DFT results

interstitial H in amorphous In-Zn oxide (In:Zn = 1:5), charge -1, as a hydroxyl whose O is bonded to Zn at 2.01 Å, Zn at 2.05 Å, Zn at 2.05 Å, with the next O 1.67 Å from H by DFT-r2SCAN (remark: a learned potential made the glass; this method's wavenumbers just missed their lab check) -> harmonic O-H stretching frequency 2963 cm^-1, O–H bond distance 1.002 Å, q_Bader(H) 0.61 e
hydroxylated (0001) surface of α-Al2O3 with a bridging OH density of 15.3 nm⁻², Al atom (bonded to C and 2 Cl, and to O of the surface) of intact adsorbed AlMeCl2, coverage = 0.73/nm2 by HSE06 ΔSCF on r2SCAN+rVV10 geometries (remark: its lab check passed, but had no case like this) -> ΔBE(Al 2p3/2) vs. the substrate peak 1.20 eV
bare wurtzite ZnO(10-10), ordered monolayer of the phosphonic acid C18H39O3P (R-PO(OH)2 → RPO3H* + H*, R = octadecyl, H* on a surface anion), 2.39 molecules per nm², 2 per cell by BEEF-vdW on rev-vdW-DF2 geometries (remark: this kind of calculation missed its lab check; such changes were mostly too negative; protons moved, so the layer isn't quite the equation's product) -> coating-induced vacuum level shift without band bending -0.24 eV
densified a-SiO2, one HF molecule, at rest in the deepest energy well of a single cell, centered 2.53 Å from the closest atom of the undisturbed matrix, with a closest contact of 1.63 Å between H and O by r2SCAN+rVV10 (remark: the glass is a bond-switching model) -> highest harmonic frequency of the guest (host atoms fixed) 3380 cm^-1, 2nd highest harmonic vibrational wavenumber of the guest in the rigid glass 930 cm^-1, 3rd highest harmonic vibrational wavenumber of the guest in the rigid glass 660 cm^-1, guest harm. vib. freq. (4th highest, glass fixed) 220 cm^-1, guest harm. vib. freq. (5th highest, glass fixed) 160 cm^-1, guest harm. vib. freq. (6th highest, glass fixed) 140 cm^-1
bare Ru(0001) slab, reaction Ta(NMe2)5 → Ta(NMe2)4* + NMe2* (Ta(NMe2)5 = pentakis(dimethylamido)tantalum) at a full inhibitor layer of bis(dimethylamino)dimethylsilane (bound by SiMe2(NMe2)2 → SiC6H17N2* + ½ H2; 1.9 per nm²), less one molecule per cell,, A = 1.57 nm² per cell by r2SCAN+rVV10 (remark: not checked against measurements; an unconfirmed saddle; the inhibitors move aside, over an unknown barrier) -> transition-state energy relative to the separated reactants -0.27 eV, barrier height measured from the adsorbed state 0.99 eV, TS energy on the inhibited surface relative to that on the uninhibited surface, each at its best site 2.05 eV
non-crystalline InGaZnO4, O atom (of a hydroxyl; neighbours Ga at 2.09 Å (which has 5 O), In at 2.11 Å (5 O), Zn at 2.23 Å (5 O); H at 0.991 Å; 0.99 Å from the defect) at interstitial H (charge +1; as a hydroxyl; nearest metals In at 2.5 Å, Ga at 2.6 Å, Ga at 2.7 Å, Zn at 2.7 Å and In at 3.0 Å) by LAK ΔSCF on r2SCAN geometries (remark: a learned potential made the glass; without the cell's charged background, about 0.2 eV higher per unit of positive charge) -> O 1s XPS binding energy shift vs. the mean over O atoms in the defect-free film 1.69 eV
Al adatom on the CsCl-type RhAl(110) surface with mixed Al/Rh termination, bulk-terminated surface by RPBE (remark: the same calculation in r2SCAN missed its lab check on pure metals' adatoms) -> migration energy barrier in the [001] direction 0.65 eV, E_f + Em, diffusion ∥ [001], stoichiometric, 300 °C 1.45 eV, migration barrier across [001] 0.66 eV, sum of formation and migration energies for diffusion across [001], stoichiometric composition at 300 °C 1.45 eV
clean m-HfO2(001), O atom (in ClMoO2; bonded to Mo) of reacted MoO2Cl2 (split into ClMoO2 (on Hf and O) and Cl (on Hf)), coverage = 0.95/nm2 by PBEsol ΔSCF on r2SCAN+rVV10 geometries (remark: not checked against measurements; the surface is metastable, as it has a lower form; other products may be lower) -> O 1s core-level shift (CLS) from the line of O bound to Mo in gas-phase MoO2Cl2 -2.00 eV
two-atom system of uncharged Na and Mn in free space, state: lowest found, ratio: interaction energy / unscreened nuclear repulsion energy by scalar-relativistic r2SCAN (remark: not checked against measurements) -> Coulomb screening factor for atoms 2.8 Å apart -0.000140
amorphous In-Ga-Zn oxide (In:Ga:Zn = 1:1:2), O atom (bonded to 1 Ga and 2 Zn at 1.83 to 1.95 Å), defect-free, quenched sample 1 by HSE06 on r2SCAN geometries (remark: such values missed their lab check; a learned potential made the glass; the sign means little, as η is near 1) -> electric quadrupole coupling constant C_Q of the O-17 nucleus -2.57 MHz
CoSi (P2_13, #198), (310) surface plane, outer planes as cut: Si/Si/Co/Si at depths of 0.0/0.2/0.3/0.6 Å by RPBE//rev-vdW-DF2 (remark: not checked against measurements) -> workfunction 4.67 eV [experimental value: CoSi (P213): work function = 4.87 eV (polycrystal)]
Zn diffusion along the Σ5(210)[001] STGB in fcc Cu by DFT-PBEsol (remark: the same calculation in r2SCAN missed its lab check) -> solute segregation energy from the preferred site in bulk copper (negative for binding) -0.17 eV
an As dangling bond (backed by one Al, one Ga and one In) with added OH near the interface of Al2O3 on As-terminated In0.5Ga0.5As(001), 0.8 Å into the In0.5Ga0.5As from interface 2, the lower As-terminated (001) face of In0.5Ga0.5As against Al2O3 by HISS (remark: one site in one model; the defect moves or rebonds away from this site; the site was built around H, so may be tight; a lower structure may be missing; the passivant doesn't stay bonded at the defect; not checked against measurements) -> passivation reaction energy (negative if exothermic) exchanging atoms with O2 molecules and H2 molecules (Fermi level at mid-gap of In0.5Ga0.5As) -3.05 eV, passivation reaction energy (negative if exothermic) from H2O, releasing 1/2 H2 (Fermi level at mid-gap of In0.5Ga0.5As) -0.29 eV
CHCHCHCHCHC(a) → CHCHCH(a) + CHCHC(a) at the Si-terminated MoSi2(112) surface, tetragonal polymorph by RPBE//rev-vdW-DF2 (remark: not checked against measurements) -> reaction energy with each species adsorbed separately 0.01 eV
aqueous [VO(C2H3O2)(OH)2(H2O)], distorted octahedral, singlet, ligand bound by 2 carboxyl O; ligand, in any protonation state: acetate by B3LYP-D4/C-PCM with no outer waters -> bond length r(O-H) at the H bearing the most positive charge 0.970 Å, ZPVE 276.9 kJ mol⁻¹, number of atoms coordinated to V 6
N2H4(ads) → NH2NH(ads) + H(ads) on Mo(110) at a PhEt precoverage of 1.1 nm⁻², 1.75 nm² cell, PhEt: ethylbenzene by RPBE//rev-vdW-DF2 (remark: the clean surface's cell may differ in width) -> change in transition-state energy from the clean surface, with both energies relative to the gas 0.12 eV